First-principles data

r2SCAN+rVV10 with HSE06 band edges run on WSTe on MoSeS (remark: unreliable, as it has next to no gap; this method failed a lab check: barrier for holes) finished: valence-band edge of the bottom layer above that of the top layer = -1.43 eV
r2SCAN+rVV10 run on cubic CuCl(100)/rhombohedral LaAlO3(01-12) junction, lattice match 3 finished: shortest nearest-neighbour distance across the interface = 1.85 angstrom